Simulation summary

formula  space group  case  expt.  theory  result
beta-MnS  #216  transition: Néel  Curie-Weiss temperature -982 K (β)  r²SCAN+rVV10 fit to orders  Curie-Weiss temperature by the fit to orders -1455 K; magnon bandwidth by the fit to orders 69 meV
Ag₂ReI₆  #148  transition: Néel  -  r²SCAN+rVV10 fit to orders  Curie-Weiss temperature by the fit to orders -222 K